We ran r2SCAN+U on Mo1 O4 W1 in Cmmm (temperature: 300) and found that its four-phonon scattering fraction for heat-carrying modes at 300 K from the Boltzmann transport equation with r2SCAN+U is 5.1 % and its MFP above which phonons contribute half of κL at 300 K from the Boltzmann transport equation with r²SCAN+U is 78.2 nm.
We ran optB86b-vdW on Br1 Cs1 Na8 in P4mm and found that its calculated density is 1.73 g cm⁻³, its signed distance to the hull of all other phases (positive above) is 72 meV atom⁻¹ and its DOS(EF) is 0.44 per eV per atom.
When the (1 0 0) germanium(IV) oxide surface in C2/m is calculated with DFT-r2SCAN, the specific surface energy is 0.90 J m-2.
When Al2 Fe1 O12 P3 in P-1 is calculated with r2SCAN+U, the V/N is 10.7 Å3/atom.
We ran DFT-r2SCAN on Ga2 La1 N3 in Cmc2_1 and found that its bulk modulus K is 150 GPa.
We ran DFT-r2SCAN on Nd2 O5 Pd1 Pt1 in P4_1 (temperature: 300) and found that its κL along the highest-κ direction at 300 K (r2SCAN, BTE) is 6.67 W/(m·K), its average LTC at 300 K excluding isotope scattering, from r2SCAN Boltzmann transport calculations is 6.33 W/(m·K), its r2SCAN BTE 4ph share of heat-carrying phonon scattering at T = 300 K is 5.2 %, its Λ50 at 300 K (phonon BTE, r2SCAN) is 71.0 nm, its lattice thermal conductivity κa at 300 K from r2SCAN BTE calculations is 6.01 W/(m·K) and its phonon thermal conductivity along b at 300 K from r²SCAN Boltzmann transport calculations is 6.01 W/(m·K).
We ran DFT-r2SCAN on Sr2Mg2Cu3Zn12 in R-3m and found that its calculated density is 6.34 g cm⁻³, its signed distance to the hull of all other phases (positive above) is 38 meV atom⁻¹, its cohesive energy Ec is 2.11 eV atom⁻¹ and its DOS(EF) is 0.34 per eV per atom.
When B18 N21 Rb1 in Pm is calculated with DFT-r2SCAN, the net magnetic moment μ is 0.00 Bohr magnetons per atom.
When Ge2Si4As in P-3m1 is calculated with r2SCAN+D4, the V/N is 21.6 Å3/atom.
When the (0001) Bi5 Cs1 Ti3 surface in P6/mmm is calculated with r2SCAN+rVV10, the specific surface energy is 0.28 J m-2.
When Cd1 Pt5 Sr4 in C2/m is calculated with r2SCAN with the coupling to phonons, the linear specific heat coefficient at the r2SCAN level is 16.68 mJ/(mol K²).
When Hf2 Ta4 V7 in R-3m is calculated with DFT-r2SCAN, the V/N is 16.1 Å3/atom.
When 3C-aluminium nitride is calculated with DFT-HSE06, the calculated bandgap energy is 4.55 eV. When it is measured, the band gap is 5.4 eV (zincblende, 298 K).
We ran DFT-r2SCAN on the (101) surface of BiSc2O2 in I4/mmm and found that its specific surface energy is 0.82 J m-2.
When arsenic sesquisulfide in Fd-3m is calculated with DD-r2SCANH with spin-orbit coupling, the DD-r2SCANH minimum direct gap minus fundamental gap is 0.00 eV.
When Cu1 In1 S1 Se1 in I2_12_12_1 is calculated with DFT-r2SCAN, the modulus of rigidity (G) is 25 GPa and the Young's modulus of elasticity is 67 GPa.